First-principles data

Sc3C2 (space group R-3c); DFT (r2SCAN); calculated band gap 0.0 eV